DFT results

Ge₃N₈Si₃ [Pm], -0.8% (010) biaxial strain by PBEsol -> longest distance from Ge to its first shell of neighbours 1.843 Å, strain normal to the (010) plane 0.370 %